{"compound": "AuRb2HCl6", "space_group": "No. 139", "method": "r2SCAN+rVV10", "energy offset between the first and second valence bands [eV]": 0.11}
{"compound": "C22H24O6S2", "space_group": "P-1", "method": "r2SCAN+rVV10", "energy offset between the first and second valence bands [eV]": 0.01}